- low-density a-InGaZnO4 (ρ = 4.75 g/cm³), Ga atom (bonded to 4 O at 1.81 to 1.90 Å), non-defective cell, melt-quench realization 7: HSE06 on r2SCAN geometries (remark: such values missed their lab check; a learned potential made the glass) ⁷¹Ga quadrupole coupling constant (C_Q) 27.7 MHz